MACE-MPA-0 (machine-learned potential) gives a neutral As-on-Al antisite (next to 3 As and 1 P) in GaAl2As2P [P3m1] (24-atom cell, from the pure elements) a formation energy E_f of 1.97 eV. PBE+D3(BJ) predicts that a neutral Se vacancy (site 1 of 5) in Pt3TeSe5 [P3m1] (36-atom cell, from the pure elements) has a formation energy E_f of 1.99 eV. DFT (PBE) gives the V_In× defect in orthorhombic AgInSeTe [I212121] (32-atom supercell, referenced to the pure elements) (remark: doubtful) a formation energy E_f of 2.71 eV. DFT (PBEsol) gives the V_Li× defect in orthorhombic LiCl [Immm] (in-plane strain: -2% biaxial, plane: (110), cell size: 32 atoms, μ_Li at the Li-rich limit) a formation energy E_f of 4.78 eV.